DFT results

## PtSSe on MoTeS
r2SCAN+rVV10 results
adhesion energy: 16.5 meV/Å²
van der Waals gap: 3.39 Å
interfacial dipole shift: -0.132 eV

## BN on GeH
r2SCAN+rVV10 results
adhesion energy: 10.0 meV/Å²
van der Waals gap: 2.65 Å
interfacial dipole shift: -0.118 eV

## vertical MgPSe$_3$/GaS heterostructure of monolayers
r2SCAN+rVV10 results
adhesion energy: 12.1 meV/Å²
van der Waals gap: 3.53 Å
interfacial dipole shift: -0.0146 eV

## vertical WS$_2$/PtTeS heterostructure of monolayers
r2SCAN+rVV10 results
adhesion energy: 16.3 meV/Å²
van der Waals gap: 3.36 Å
interfacial dipole shift: -0.118 eV